Simulation summary

Q: What does PBEsol ΔSCF on r2SCAN geometries give for the Ta–H complex (Ta_Hf–H_i) in hafnium zirconate (space group Pc) (polar orthorhombic phase, Hf and Zr in alternate (001) planes, charge -2, atom: Ta with 1 H at 1.79 Å and 6 O at 2.07 to 2.27 Å, part of the defect) (remark: such values missed their lab check, which had only other elements; the frozen core may make Ta's shifts 10 to 20% too large)?
A: The Ta 4f core-level binding energy shift relative to substitutional Ta on the Hf site in charge state +1 is -2.29 eV.